DFT results

Formula  Space group  System  Functional  Remark  Result
Zr(SeO3)2  P21/c  at 300 K  DFT-r2SCAN  -  heat-carrier mean free path (median) 3.8 nm; median lifetime of heat-carrying phonons 2.7 ps
ordered Mg0.5Hg0.5SnAs2  #82  Mg_Sn, site 2d at 0 0.5 0.75  DFT-HSE06  further charges may be stable  (2-/0) transition level above the valence band 0.30 eV; (2-/0) transition level below the conduction band 0.15 eV
Pd5Au2Ga  I4/mmm  197Au Mössbauer spectrum  DFT-r2SCAN  -  Mössbauer quadrupole splitting of gold 0.18 mm/s; principal EFG component Vzz at the Au site 1.74 ×10²¹ V/m²; quadrupole asymmetry parameter for gold 0.00
La2Ir2In  #71  -  DFT-r2SCAN  -  principal EFG component Vzz at the Ir site 26.8 ×10²¹ V/m²; quadrupole asymmetry parameter for iridium 0.80
BaFe4As12  #204  -  DFT-r2SCAN  -  principal EFG component Vzz at the Ba site 0.62 ×10²¹ V/m²; quadrupole asymmetry parameter for barium 0.09; magnitude of the Ba quadrupole coupling constant 3.52 MHz; highest nuclear quadrupole resonance frequency of barium 1.76 MHz; principal EFG component Vzz at the Fe site 8.97 ×10²¹ V/m²; quadrupole asymmetry parameter for iron 0.58
Ag2NiCoF7  Imma  -  r2SCAN+U  -  magnetic polarization J 0.16 T
ilmenite-type NaBiO3  -  p-type transport  HSE06+SOC  The holes are so heavy that they may hop rather than move in bands, which the calculation assumes  maximum PF/τ at 300 K 14 ×10¹⁰ W/(m K² s); maximum PF/τ at 600 K 12 ×10¹⁰ W/(m K² s); maximum PF/τ at 900 K 10 ×10¹⁰ W/(m K² s)
ordered CrSeI0.5Br0.5  #25  -  r2SCAN+rVV10 shifted to the HSE06 gap  -  direct absorption coefficient at 589 nm 11 per μm
cubic BAs (110)/rhombohedral CuRhO2 (10-14) heterointerface  -  -  r2SCAN+rVV10 with HSE06 band edges  this method missed its lab check  conduction-band edge of BAs above that of CuRhO2 0.20 eV
LiBC  #194  -  DFT-r2SCAN  -  Fröhlich electron-phonon coupling parameter for holes 0.465; Eb (hole polaron) 37 meV; hole polaron effective mass 0.72 m₀
Ca3La4O9  R3  electrons  HSE06+SOC  -  absolute Seebeck coefficient S(T = 600 K) at doping level N = 1e+21 cm⁻³ -23 μV/K
LaRhC2  #76  electrons in the conduction band  r2SCAN+SOC  The undoped crystal's own electrons and holes change the coefficient by 10 μV/K or more up to 10²⁰ per cm³ at 300 K, up to 10²¹ at 600 K and up to 10²¹ at 900 K, and the second set's often at heavier doping and lower temperature too. Those values, of which some even have their sign reversed, hang on the gap, and on giving electrons and holes the same relaxation time. r2SCAN can close a real gap. HSE06 gives these bands a gap of 0.19 eV  absolute Seebeck coefficient S(T = 900 K) at doping level N = 1e+20 cm⁻³ -3 μV/K